Simulation summary

According to r2SCAN+rVV10//rev-vdW-DF2, Ru(cyclo[CCHCHCHCHCH])(chd) adsorbed on Ru(0001) precovered with 7.5 CO per nm² (1.59 nm² cell, chd: 1,3-cyclohexadiene) (remark: the same calculation in rev-vdW-DF2 missed its lab check on clean surfaces) has a formation energy (against Ru(s), CH4(g) and H2(g)) of 12.07 eV and a change in adsorption energy from the clean surface (positive if weaker) of 0.65 eV.